Calculations on D8m pentatungsten trisilicide with RPBE yield an adsorption energy of C by RPBE of 1.07 eV.

Calculations on the (010) surface of K3GeTe3 (C2/m) with RPBE (remark: relaxed again to a volume 11% larger than its try's) yield an adsorption energy of C by RPBE of 5.02 eV.

With RPBE, we obtain for Mg$_2$IrAl(0001) surface (P6$_3$/mmc) an adsorption energy of C by RPBE of 3.244 eV, an adsorption energy of CH3 by RPBE of 1.06 eV and an adsorption energy of C less that of CH3 by RPBE of 2.18 eV.

With RPBE, we obtain for Dy$_2$AuZn$_{16}$(0001) surface (R3m) (remark: relaxed again to a volume 8% larger than its try's) an adsorption energy of C by RPBE of 2.29 eV.

With RPBE, we obtain for PdPb$_2$(110) surface (I4/mcm) an adsorption energy of C by RPBE of 3.992 eV, an adsorption energy of CH3 by RPBE of 1.39 eV and an adsorption energy of C less that of CH3 by RPBE of 2.60 eV.

Calculations on B2 CoBe(100) surface with RPBE yield an adsorption energy of C by RPBE of 0.61 eV.

With RPBE, we obtain for Tb$_3$Ni$_2$B$_2$N$_3$(001) surface (I4/mmm) an adsorption energy of C by RPBE of 3.00 eV.

Calculations on MgIrIn4 (I4/mcm) with RPBE (remark: +3.01 eV on another face) yield an adsorption energy of C by RPBE of 3.34 eV.